First-principles data

[r2SCAN meta-GGA] alpha-diboron trioxide, (011̄1) face: surface formation energy = 0.4 J/m^2; vs experimental value: B2O3 (phase not stated): mean surface energy = 0.096 J/m² (solid)
[HSE06 hybrid DFT] Ca₂BiSbO₆ (No. 146): computed lowest direct bandgap = 4.01 eV, bandgap calculated with spin–orbit coupling (SOC) = 3.61 eV
[r²SCAN+rVV10] HoErHfB₆ (No. 183): E_f = -0.9 eV per atom
[RPA, on RPBE's structures] Pd4Sb7P (R3), (10-11) surface, sites: 2: H adsorption energy (RPA) = 0.01 eV, CO adsorption energy E_ads calculated within the random-phase approximation (RPA) = -0.12 eV, ΔE_H* − ΔE_CO* at the RPA level = 0.12 eV
[r2SCAN meta-GGA] NaTi₉Ta₄NS₂₅ (No. 143): bulk modulus = 23 GPa
[r2SCAN meta-GGA] Cs3KIrSi22 (P42/mmc): computed energy gap = 0.0 eV
[r2SCAN meta-GGA] SrCa2O3 (I4/mmm): EST (hole) = 0.26 eV, separation between the STH level and the top of the valence band = 1.33 eV
[r²SCAN+rVV10] CsNi₄Rh₄Zn₂As₄ (No. 123): bulk modulus = 89 GPa
[r2SCAN meta-GGA] NiHf₁₁O₂₄ (No. 2): computed energy gap = 0.9 eV
[r2SCAN meta-GGA] YZrAs2 (P63/mmc): degree of elongation of the equilibrium particle shape = 1.11, equilibrium morphology flatness = 1, area fraction of the dominant facet family in the Wulff shape = 46 %, surface energy weighted by Wulff facet area fractions = 1.21 J/m^2, energy of formation of a 5 nm nanocrystal = -1.324 eV per atom, ECS sphericity = 0.95
[HSE06 hybrid DFT] Heusler Fe₂VGa: computed energy gap = 0.0 eV
[r2SCAN meta-GGA] KPb₁₂MoS₁₄ (No. 148), (31̄2̄4) face: surface formation energy = 0.3 J/m^2